Ti₄CO [I4₁md, #109], (110) slab, 7.4 Å slab
functional: DFT (r2SCAN)
work function: 3.33 eV

Mn₂Rh₃Si [Cmmm, #65], (010) slab, 18.9 Å slab
functional: hybrid DFT (HSE06)
work function: 4.60 eV

In₂Si₂P₃Br₃, Cd_In center in a sheet, x_Cd = 25%
functional: DFT (r2SCAN)
remark: doubtful
work function: 5.98 eV

Sc₂NiAl, film with its surfaces parallel to the (110) planes, thickness ~9 Å, Mg replacing the outermost Al atoms
functional: hybrid DFT (HSE06)
remark: doubtful: this k-mesh is coarse for a metal
work function: 4.01 eV

MgAl₂B₆, film with its surfaces parallel to the (101̄0) planes, t_film ≈ 14 Å, surface ∥ parent {11-20}_hex
functional: DFT-PBEsol
remark: doubtful
work function: 5.09 eV

ScAsTe [P4/nmm, #129], (100) slab, 7.8 Å slab
functional: DFT (LDA)
work function: 5.03 eV

MgHf₂S₄ [C2/m, #12], (110) slab, 10.2 Å slab
functional: DFT (r2SCAN)
work function: 4.09 eV

CaRu2CP [Cmcm], (100) surface, 7.5 Å film
functional: DFT (r2SCAN)
work function: 3.94 eV

CaMn₂NP [Cmcm, #63], (100) slab, 7.1 Å slab
functional: DFT-PBEsol
work function: 3.77 eV

Pd2PtGe2 [Cmc21], (010) surface, 13.6 Å film
functional: rev-vdW-DF2
work function: 4.73 eV

Pd₂NiAu₃Sn₆ [C2/m, #12], (110) slab, 8.1 Å slab
functional: SOGGA
work function: 4.38 eV

ordered Ta₀.₅Nb₀.₅W [Fm3̄m, #225], (110) slab, 6.8 Å slab
functional: HISS
work function: 4.99 eV

fcc cobalt metal, (111) slab, 4.0 Å slab
functional: MVS
remark: doubtful
work function: 5.15 eV
measured: Co (fcc, Fm-3m): work function = 5 eV

Sr₃Cu₂Ga₇ [C2/m, #12], (100) slab, 4.6 Å slab
functional: BEEF-vdW
work function: 3.41 eV

MgPd₃P, film with its surfaces parallel to the (010) planes, thickness ≈ 8 Å, indices referred to the ordered cell, Hg substituted for the outermost Mg
functional: hybrid DFT (HSE06)
work function: 4.66 eV

Rh₃NiAl₆ [P3m1, #156], (112̄0) slab, 6.2 Å slab
functional: DFT-PBEsol
work function: 4.72 eV

Y3Cu [P4/mmm], (110) surface, 7.3 Å film
functional: DFT (LDA)
work function: 2.45 eV

TaNb₂Mn₃ [P4/mmm, #123], (110) slab, 6.4 Å slab
functional: hybrid DFT (HSE06)
work function: 4.45 eV

V2AlC [R3m], (11-20) surface, 7.2 Å film
functional: DFT (r2SCAN)
work function: 3.74 eV

Y₄CTe₂ [C2/m, #12], (001) slab, 7.3 Å slab
functional: hybrid DFT (HSE06)
work function: 2.70 eV

NbIr, (001) film, about 10 Å thick, with Hf for the outermost Nb
functional: hybrid DFT (HSE06)
work function: 4.12 eV

YAuSi [P6̄m2, #187], (112̄0) slab, 6.4 Å slab
functional: DFT (LDA)
work function: 4.40 eV

CaIrSn₃ [I4mm, #107], (100) slab, 9.5 Å slab
functional: r2SCAN+SOC
work function: 4.10 eV

PtV2Te6, sheet
functional: DFT-PBEsol
work function: 4.87 eV

CoTiRhSe₄ [Cm, #8], (010) slab, 8.7 Å slab
functional: DFT-PBEsol
work function: 4.88 eV

Zr₃NiCu₂Al₃ [P6̄2m, #189], (101̄0) slab, 16.9 Å slab
functional: BEEF-vdW
work function: 3.57 eV

TaMoS₂Te₂ [Pm, #6], ultrathin sheet, 1 layer thick
functional: OFR2
remark: doubtful
work function: 4.83 eV

Rh₄Ni [I4/m, #87], (110) slab, 12.5 Å slab
functional: DFT (r2SCAN)
work function: 4.71 eV

V₈Mo₃ [C2/m, #12], (100) slab, 10.7 Å slab
functional: hybrid DFT (HSE06)
work function: 3.60 eV

Ba₂ZnSn [Fm3̄m, #225], (110) slab, 5.8 Å slab
functional: DFT (r2SCAN)
remark: doubtful
work function: 2.46 eV

Rh₃Ni₂CuAl₆ [C2/m, #12], (001) slab, 6.2 Å slab
functional: DFT-PBEsol
work function: 4.90 eV

NpAu₂Si₂ [I4/mmm, #139], (100) slab, 4.2 Å slab
functional: hybrid DFT (HSE06)
remark: doubtful
work function: 4.27 eV